With LDA on r2SCAN+rVV10 geometries, we obtain for a vacuum-separated Hf0.5Zr0.5O2 (100) slab containing 8 cation planes and constructed from the tetragonal structure (space group P42/nmc) (indexed on a 3.6 × 3.6 × 5.2 Å cell, Hf and Zr in alternate planes, with 1 × (O replaced by NH) on each face per 37 Å² cell) (remark: not checked against measurements; the film left that phase as it relaxed, and what it became depends on the search; rough, as the bare film leaves this phase) a total-energy change per substitution of NH for O on the bare film, with uptake of NH3 and release of H2O (negative when energetically favoured) of 1.099 eV.
With LDA on r2SCAN+rVV10 geometries, we obtain for a free-standing (011) film of 8 cation layers cut from polar orthorhombic (Pca21) ZrO2 (polar axis c, with 1 × (O replaced by 2 Cl) on each face per 38 Å² cell, faces named by its polarization as cut) (remark: not checked against measurements; the film left that phase as it relaxed, and what it became depends on the search; rough, as the bare film leaves this phase) a reaction energy ΔEr of the pristine film with HCl, releasing H2O, per O replaced by 2 Cl (negative if favourable) of -1.832 eV.
Calculations on a polar o-phase (Pca21) HfO2 (011) film with 8 layers of metal ions and vacuum on both sides (polar axis c, with 1 NH3 taken up on each face per 37 Å² cell) with one-shot HSE06 on r2SCAN+rVV10 orbitals and geometries (remark: not checked against measurements; includes the effect of the field from its faces' net charge; it may have no barrier to the lower form; rough, as the bare film leaves this phase; only metastable) yield a ΔE_ads per NH3 vs. the bare slab (exothermic if negative) of -0.305 eV.